DFT results

Compound; Space group; System; Functional; Remark; Result
(100)-oriented La4SnSe3 surface; I4/mmm, No. 139; slab thickness = 12.3 Å; r²SCAN; -; density of states within about 0.2 eV of the Fermi level 0.380 states/eV per atom
ZrNb2Te6; C2/m, No. 12; two-dimensional crystal, thickness 1 layer; r²SCAN+D3(BJ); doubtful: the cells may differ in a second way, such as a distortion that only some of them made, so their differences needn't come from the stated change; density of states within about 0.2 eV of the Fermi level 0.705 states/eV per atom
Sc2Pt5Zn; Pbam; (100) surface, 11.1 Å film; r²SCAN+SOC; -; density of states within about 0.2 eV of the Fermi level 0.327 states/eV per atom
Fe3Pt2Ni; P4/mmm; -; HSE; -; "density of states within about 0.2 eV of the Fermi level 0.466 states/eV per atom; spin polarisation near the Fermi level -56.06 %; largest spin moment on one atom 3.418 μB"